With rev-vdW-DF2, we obtain for NH$_{2}$ adsorbed on ethylbenzene-precovered Mo(110) (1.7 PhEt/nm²) (1.75 nm² cell, PhEt: ethylbenzene) (remark: the search may have missed a lower arrangement of the layer) a shortest N-Mo distance (adsorbate N, surface Mo) of 2.18 Å and a N–H bond length in the adsorbate of 1.02 Å.